Computed values

## hexagonal MoS2 (0001) deposited on rhombohedral RbSmSe2 (0001)
r2SCAN+rVV10 results
work of interfacial separation: 0.304 J m⁻²
closest atomic contact across the interface: 3.38 Å
interfacial dipole energy: 2.80 eV

## bcc Nb (100) deposited on orthorhombic TiSi (210)
r2SCAN+rVV10 results
work of interfacial separation: 3.48 J m⁻²
closest atomic contact across the interface: 2.45 Å
contact potential difference Φ(Nb) − Φ(TiSi): -0.820 eV

## R-3m NaErS2(10-14) on Pnma SrZnO2(001), fit 3
r2SCAN+rVV10 results
work of interfacial separation: 1.18 J m⁻²
closest atomic contact across the interface: 2.13 Å
interfacial dipole energy: 0.175 eV

## R-3m KErTe2(10-14) on Pm-3m BaSnO3(100)
r2SCAN+rVV10 results
work of interfacial separation: 1.29 J m⁻²
closest atomic contact across the interface: 2.25 Å
interfacial dipole energy: 1.04 eV

## orthorhombic Ba2ZnAs2 (110) deposited on cubic CuI (110)
r2SCAN+rVV10 results
work of interfacial separation: 0.594 J m⁻²
closest atomic contact across the interface: 2.29 Å
interfacial dipole energy: -1.23 eV

## tetragonal AgAlS2 (101) deposited on cubic CaTe (100)
r2SCAN+rVV10 results
work of interfacial separation: 0.563 J m⁻²
closest atomic contact across the interface: 2.73 Å
interfacial dipole energy: 1.06 eV

## cation-ordered rock-salt Li3NbO4 (100) deposited on cubic Ge (100), lattice match 2
r2SCAN+rVV10 results
work of interfacial separation: 0.501 J m⁻²
closest atomic contact across the interface: 1.95 Å
interfacial dipole energy: -1.50 eV

## cubic PbSe (100) deposited on tetragonal SrS2 (001)
r2SCAN+rVV10 results
work of interfacial separation: 0.375 J m⁻²
closest atomic contact across the interface: 3.17 Å
interfacial dipole energy: 0.129 eV

## trigonal GaPO4 (0001) deposited on tetragonal CdAs2 (100), lattice match 2
r2SCAN+rVV10 results
work of interfacial separation: 1.44 J m⁻²
closest atomic contact across the interface: 2.14 Å
interfacial dipole energy: 0.531 eV

## cubic PbS (110) deposited on orthorhombic CaTiO3 (100)
r2SCAN+rVV10 results
work of interfacial separation: 0.548 J m⁻²
closest atomic contact across the interface: 2.39 Å
interfacial dipole energy: -0.147 eV

## Pnma LaGaO3(100) on Fd-3m Ge(110)
r2SCAN+rVV10 results
work of interfacial separation: 1.49 J m⁻²
closest atomic contact across the interface: 1.95 Å
interfacial dipole energy: -2.02 eV

## cubic CdS (110) deposited on orthorhombic BaMgF4 (010)
r2SCAN+rVV10 results
work of interfacial separation: 0.668 J m⁻²
closest atomic contact across the interface: 2.38 Å
interfacial dipole energy: 0.829 eV

## CsCl-type SmRh (111) deposited on fcc Cu (111)
r2SCAN+rVV10 results
work of interfacial separation: 3.11 J m⁻²
closest atomic contact across the interface: 2.52 Å
contact potential difference Φ(SmRh) − Φ(Cu): -1.06 eV

## cubic BaNbO3 (100) deposited on hexagonal PtSb (10-10)
r2SCAN+rVV10 results
work of interfacial separation: 1.21 J m⁻²
closest atomic contact across the interface: 3.06 Å
contact potential difference Φ(BaNbO3) − Φ(PtSb): -2.53 eV

## bcc Mo (110) deposited on orthorhombic Fe3Al2Si4 (001)
r2SCAN+rVV10 results
work of interfacial separation: 4.52 J m⁻²
closest atomic contact across the interface: 2.40 Å
contact potential difference Φ(Mo) − Φ(Fe3Al2Si4): 0.179 eV

## orthorhombic Pd2B (101) deposited on fluorite-type NiSi2 (110)
r2SCAN+rVV10 results
work of interfacial separation: 2.76 J m⁻²
closest atomic contact across the interface: 2.09 Å
contact potential difference Φ(Pd2B) − Φ(NiSi2): 0.573 eV